compound & system & theory & remark & result \\
\hline
Y-doped, O-deficient anatase TiO2 (2 Y_Ti + 1 V_O in 8 f.u.) & lowest-energy arrangement identified, zero stress, space group P1, ideal anatase setting with a ≤ b, monodomain, clamped (constant-strain) response at 0 K & r2SCAN+rVV10 with PBEsol's Born charges and ε∞ & this method missed its lab check; the anatase cell is probably only metastable; the anatase cell is partly reconstructed & b-axis large-signal dielectric constant κ for a ±1 MV/cm field swing 23.8; polarization change ΔP along b under a field of 1 MV/cm applied in the stiffer sense 1.95 μC/cm2; Wst (1 MV/cm, E ∥ b, stiffer sense) 0.96 J/cm³; induced dipole moment per unit volume at 1 MV/cm along the dielectrically softer sense of b 2.08 μC/cm2; volumetric capacitive energy density at 1 MV cm⁻¹ along b, for the field sign giving the larger induced polarization 1.05 J/cm³ \\
Ba-doped SrTiO3 perovskite (4 Ba replacing Sr per 8 f.u.) & one quasi-random cell, (001) film at +2% biaxial strain, space group Ama2, pseudocubic axes a ≤ b, single domain at 0 K and fixed strain & r2SCAN+rVV10 with PBEsol's Born charges and ε∞ & this method missed its lab check; for one orientation of the dopants; the cell is polar, so this may be a frozen ferroelectric's response; omits the quantum motion that keeps real SrTiO3 non-polar & large-signal εr (E ⊥ film plane, ±1 MV/cm) 99.1; out-of-plane induced polarization at 1 MV/cm 8.68 μC/cm2; volumetric energy storage density (ESD) at 1 MV/cm applied across the film thickness 4.14 J/cm³ \\
Gd-doped, O-deficient anatase TiO2 (2 Gd_Ti + 1 V_O in 16 f.u.) & lowest-energy arrangement identified, zero stress, space group P1, ideal anatase setting with a ≤ b, monodomain, clamped (constant-strain) response at 0 K & r2SCAN+rVV10 with PBEsol's Born charges and ε∞ & this method missed its lab check; the anatase cell is probably only metastable; seems to include a switch that may be irreversible; the cell is polar, so this may be a frozen ferroelectric's response & b-axis large-signal dielectric constant κ for a ±1 MV/cm field swing 75.0; polarization change ΔP along b under a field of 1 MV/cm applied in the stiffer sense 3.96 μC/cm2; Wst (1 MV/cm, E ∥ b, stiffer sense) 1.93 J/cm³; induced dipole moment per unit volume at 1 MV/cm along the dielectrically softer sense of b 9.14 μC/cm2; volumetric capacitive energy density at 1 MV cm⁻¹ along b, for the field sign giving the larger induced polarization 2.23 J/cm³ \\
Ruddlesden-Popper phase Ba2ZrO4 & (001)-oriented film under -2% biaxial strain, space group I4/mmm, axes of the ideal Ruddlesden-Popper cell with a ≤ b, single domain, 0 K, constant strain & DFT (PBEsol) & not checked against measurements; its symmetry isn't settled & large-signal εr (E ⊥ film plane, ±1 MV/cm) 24.5; out-of-plane induced polarization at 1 MV/cm 2.08 μC/cm2; volumetric energy storage density (ESD) at 1 MV/cm applied across the film thickness 1.04 J/cm³ \\
rutile-phase TiO2 doped substitutionally with 1 Sc in place of Ti and interstitially with 1 H per 8 formula units & configuration: lowest energy found, geometry: stress-free, space group: P1, axes: ideal rutile with a ≤ b, single domain, 0 K, fixed strain & DFT (PBEsol) & the same calculation in r2SCAN+rVV10 missed its lab check; undoped rutile TiO2 comes out much too soft & secant permittivity along c between ±1 MV/cm 102; induced polarization ΔPc (E ∥ c, 1 MV/cm) 8.97 μC/cm2; stored energy density ∫E dP from 0 to 1 MV/cm along c 4.45 J/cm³ \\
rutile-based superlattice of TiO2 and ZrO2 layered parallel to the (101) plane & alternating 2 and 1 cation planes, relaxed to zero stress, space group P21/c, ideal rutile axes, single-domain response at constant strain and 0 K & r2SCAN+rVV10 with PBEsol's Born charges and ε∞ & this method missed its lab check; the rutile cell can't hold a distortion that may lower it; undoped rutile TiO2 comes out much too soft & secant permittivity along the layer normal between ±1 MV/cm 93.8; out-of-plane ΔP at E = 1 MV/cm 8.21 μC/cm2; energy stored per unit volume at 1 MV/cm along the layer normal 4.11 J/cm³ \\
perovskite SrTiO3 with 1 Ba for Sr in 4 formula units & (110) film at 0% biaxial strain, space group Pm, pseudocubic axes a ≤ b, single domain at 0 K and fixed strain & DFT (PBEsol) & the same calculation in r2SCAN+rVV10 missed its lab check; for one orientation of the dopants; seems to include a switch that may be irreversible; the cell is polar, so this may be a frozen ferroelectric's response; omits the quantum motion that keeps real SrTiO3 non-polar & large-signal εr (E ⊥ film plane, ±1 MV/cm) 333; field-induced polarization perpendicular to the film at 1 MV/cm, for the stiffer field polarity 7.95 μC/cm2; energy stored per unit volume at a through-thickness field of 1 MV/cm of the stiffer polarity 3.60 J/cm³ \\
MgO:Be (rock salt, 2 Be_Mg in 16 f.u.) & one quasi-random cell, (111) film at +1% biaxial strain, space group P1, pseudocubic axes a ≤ b ≤ c, single domain at 0 K and fixed strain & r2SCAN+rVV10 with PBEsol's Born charges and ε∞ & not checked against measurements; r2SCAN+rVV10 misses the rise in permittivity seen in real (Be,Mg)O films & large-signal εr (E ⊥ film plane, ±1 MV/cm) 9.77; out-of-plane induced polarization at 1 MV/cm 0.78 μC/cm2; volumetric energy storage density (ESD) at 1 MV/cm applied across the film thickness 0.39 J/cm³ \\
rutile-type TiO2 with 1 Pb and 2 Ta substituted on the Ti sublattice per 8-formula-unit cell & most stable arrangement identified, unstressed, Cm (No. 8), ideal rutile frame with a ≤ b, mechanically clamped monodomain at 0 K & DFT (LDA) & the same calculation in r2SCAN+rVV10 missed its lab check; the cell is polar, so this may be a frozen ferroelectric's response; undoped rutile TiO2 comes out much too soft & secant permittivity along c between ±1 MV/cm 43.0; P_ind (1 MV/cm, c axis, stiffer polarity) 3.63 μC/cm2; stored energy density at 1 MV/cm along c (stiffer field polarity) 1.81 J/cm³; induced polarization P_ind at E = 1 MV/cm (along c, softer polarity) 3.80 μC/cm2; c-axis energy storage density (ESD) at 1 MV/cm for the softer polarity 1.93 J/cm³ \\
perovskite modification of CaTiO3 & single-domain Pnma film, (110) epitaxy, isotropic in-plane strain -2%, pseudocubic b ≥ a, lattice vectors held fixed, 0 K & DFT (LDA) & the same calculation in r2SCAN+rVV10 missed its lab check; r2SCAN+rVV10 overestimates undoped CaTiO3's permittivity & large-signal εr (E ⊥ film plane, ±1 MV/cm) 166; out-of-plane induced polarization at 1 MV/cm 14.65 μC/cm2; volumetric energy storage density (ESD) at 1 MV/cm applied across the film thickness 6.29 J/cm³ \\
rutile TiO2 with 1 Zn for Ti and 1 W for Ti in 8 formula units & lowest arrangement found, stress-free, space group Cm, the ideal rutile cell's axes a ≤ b, single domain at 0 K and fixed strain & r2SCAN+rVV10 with PBEsol's Born charges and ε∞ & this method missed its lab check; functionals give different space groups; the cell is polar, so this may be a frozen ferroelectric's response; undoped rutile TiO2 comes out much too soft & b-axis large-signal dielectric constant κ for a ±1 MV/cm field swing 119; polarization change ΔP along b under a field of 1 MV/cm applied in the stiffer sense 10.28 μC/cm2; Wst (1 MV/cm, E ∥ b, stiffer sense) 4.47 J/cm³; induced dipole moment per unit volume at 1 MV/cm along the dielectrically softer sense of b 10.53 μC/cm2; volumetric capacitive energy density at 1 MV cm⁻¹ along b, for the field sign giving the larger induced polarization 4.57 J/cm³ \\
indium- and fluorine-doped TiO2 anatase (1 In in place of titanium and 1 F in place of oxygen in 8 formula units) & lowest arrangement found, stress-free, space group Cmm2, the ideal anatase cell's axes a ≤ b, single domain at 0 K and fixed strain & DFT (PBEsol) & the same calculation in r2SCAN+rVV10 missed its lab check & b-axis large-signal dielectric constant κ for a ±1 MV/cm field swing 78.5; field-induced polarization along b at 1 MV/cm 6.87 μC/cm2; stored energy density at 1 MV/cm along the b axis 3.30 J/cm³ \\
rutile-phase TiO2 doped substitutionally with 1 Ba in place of Ti and interstitially with 2 H per 8 formula units & most stable arrangement identified, unstressed, Cm (No. 8), ideal rutile frame with a ≤ b, mechanically clamped monodomain at 0 K & r2SCAN+rVV10 with PBEsol's Born charges and ε∞ & this method missed its lab check; the rutile cell is partly reconstructed; undoped rutile TiO2 comes out much too soft & b-axis large-signal dielectric constant κ for a ±1 MV/cm field swing 36.7; polarization change ΔP along b under a field of 1 MV/cm applied in the stiffer sense 3.12 μC/cm2; Wst (1 MV/cm, E ∥ b, stiffer sense) 1.55 J/cm³; induced dipole moment per unit volume at 1 MV/cm along the dielectrically softer sense of b 3.20 μC/cm2; volumetric capacitive energy density at 1 MV cm⁻¹ along b, for the field sign giving the larger induced polarization 1.60 J/cm³ \\
rutile TiO2 with 1 Ga for Ti and 1 Cl for O in 8 formula units & lowest arrangement found, stress-free, space group Cm, the ideal rutile cell's axes a ≤ b, single domain at 0 K and fixed strain & DFT (LDA) & the same calculation in r2SCAN+rVV10 missed its lab check; the cell is polar, so this may be a frozen ferroelectric's response; undoped rutile TiO2 comes out much too soft & b-axis large-signal dielectric constant κ for a ±1 MV/cm field swing 81.4; polarization change ΔP along b under a field of 1 MV/cm applied in the stiffer sense 6.85 μC/cm2; Wst (1 MV/cm, E ∥ b, stiffer sense) 3.07 J/cm³; induced dipole moment per unit volume at 1 MV/cm along the dielectrically softer sense of b 7.39 μC/cm2; volumetric capacitive energy density at 1 MV cm⁻¹ along b, for the field sign giving the larger induced polarization 3.30 J/cm³ \\
rutile-based superlattice of TiO2 and SiO2 layered parallel to the (110) plane & 2 and 1 cation planes in turn, stress-free, space group Cmcm, the ideal rutile cell's axes a ≤ b, single domain at 0 K and fixed strain & r2SCAN+rVV10 with PBEsol's Born charges and ε∞ & this method missed its lab check; functionals give different space groups; one mode may be slightly unstable; undoped rutile TiO2 comes out much too soft & secant permittivity along the layer normal between ±1 MV/cm 34.0; out-of-plane ΔP at E = 1 MV/cm 2.92 μC/cm2; energy stored per unit volume at 1 MV/cm along the layer normal 1.46 J/cm³ \\
rutile TiO2 with 1 Ti replaced by Sn in a supercell of 8 formula units & coherent (110) film at -2% biaxial strain, one C2/m domain, ideal rutile axes chosen so that a ≤ b, 0 K, strain held constant & DFT (LDA) & the same calculation in r2SCAN+rVV10 missed its lab check; the field probably drives it into or near another form; undoped rutile TiO2 comes out much too soft & large-signal εr (E ⊥ film plane, ±1 MV/cm) 272; out-of-plane induced polarization at 1 MV/cm 23.97 μC/cm2; volumetric energy storage density (ESD) at 1 MV/cm applied across the film thickness 13.15 J/cm³ \\